Y₈Ge₅Sn [I4̄] by PBEsol => electronic density of states near the Fermi level (within about 0.4 eV) 0.439 states/eV per atom, arithmetic mean of the Voigt and Reuss shear moduli 43.77 GPa, polycrystalline Young's modulus (Hill) 109.0 GPa, single-crystal elastic constant C11 150.3 GPa, single-crystal elastic constant C12 29.78 GPa, single-crystal elastic constant C13 31.02 GPa
Hf₃Nb₃TiC₇ [Cm], V(Nb) (q = 0) defect (site 2 of 3), 42-atom simulation cell by HSE06 => electronic density of states near the Fermi level (within about 0.4 eV) 0.180 states/eV per atom
WTiMo₂Se₈ [Pmm2], Moᵢ (q = 0) defect, 24-atom simulation cell by r2SCAN+rVV10 (remark: doubtful: the average over energy may be far from the value at the Fermi level itself, and can even change the other way) => electronic density of states near the Fermi level (within about 0.4 eV) 0.099 states/eV per atom
Ta₆V₂Pd [Immm] by HSE06 => electronic density of states near the Fermi level (within about 0.4 eV) 0.713 states/eV per atom, ΔE_mix vs. I4/mmm Ta₈Pd and I4/mmm V₈Pd 8.577 meV atom⁻¹